Compound & Space group & Method & Remark & Result \\
\hline
Cs2ReCl5F & I4mm & r2SCAN+rVV10 shifted to the HSE06 gap & - & onset of direct absorption at 1 per μm 3.37 eV; calculated onset above band gap 0.28 eV; onset of direct absorption at 10 per μm 3.41 eV; direct absorption at 589 nm 0.00 per μm; efficiency of an ideal solar cell 0.5 μm thick by direct absorption 1.2 % \\
Co3HfSi2 & #12 & r2SCAN meta-GGA & - & electrons per atom (filled shells, Hf 5d) 3.2; band centre from the Fermi level (filled shells, Hf 5d) -2.91 eV; electrons per atom (filled shells, Co 3d) 8.0; band centre from the Fermi level (filled shells, Co 3d) -2.10 eV; electrons per atom (filled shells, Si 3p) 3.0; band centre from the Fermi level (filled shells, Si 3p) -4.16 eV \\
CaCuGe & #187 & r2SCAN meta-GGA & - & width of hyperbolic range 0.33 eV; mean interband ε2 from 800 to 2500 nm 9.5 \\
C14H11IN2S & #2 & r2SCAN+rVV10 & - & distance to the next valence band 0.12 eV \\
MnPd15Zn4 & #123 & r2SCAN meta-GGA & - & states at the Fermi level 0.99 per eV per atom \\
CoPuBr6 & C2/m & HSE06 hybrid DFT & - & calculated least direct gap 2.07 eV \\
CuAu3Zn2 & Cmmm & r2SCAN meta-GGA & - & volume 15 Å³ per atom \\
PbYbF7 & P21 & r2SCAN meta-GGA & - & net moment 0.1 μB per atom \\
C10H11FINO2 & #2 & r2SCAN+rVV10 & - & bulk over shear modulus 2.09; longitudinal sound speed 3.07 km/s; transverse sound speed 1.66 km/s; mean sound speed 1.85 km/s; Debye temperature 255 K; minimum lattice thermal conductivity 0.76 W/(m K) \\
Br5CsTl4 & #71 & r2SCAN+rVV10 shifted to the HSE06 gap & - & onset of direct absorption at 1 per μm 3.32 eV; calculated onset above band gap 0.09 eV; onset of direct absorption at 10 per μm 3.96 eV; direct absorption at 589 nm 0.00 per μm; efficiency of an ideal solar cell 0.5 μm thick by direct absorption 2.1 % \\
NTb3Te3 & #14 & r2SCAN+rVV10 shifted to the HSE06 gap & 4f levels left out & calculated onset above band gap 0.36 eV; onset of direct absorption at 10 per μm 2.42 eV; direct absorption at 589 nm 2.2 per μm; efficiency of an ideal solar cell 0.5 μm thick by direct absorption 18.3 % \\
C4H11N9O8 & #2 & r2SCAN+rVV10 & - & electrons per atom (filled shells, N 2p) 3.0; band centre from the valence band top (filled shells, N 2p) -5.26 eV \\